r²SCAN gives LaPd6As4 (P-6m2) a C11 of 174 GPa, a C12 of 129 GPa, a C13 of 103 GPa, a C33 of 181 GPa and a C44 of 28.5 GPa.